{"formula": "Mg2CdHgSe4", "sg": "Pm", "xc": "MN15-L", "electron band mass [m_0]": 0.17}
{"formula": "cesium rubidium sodium phosphide (CsRbNaP)", "sg": "P63mc", "xc": "r2SCAN", "atomic volume [Å³/atom]": 36.5}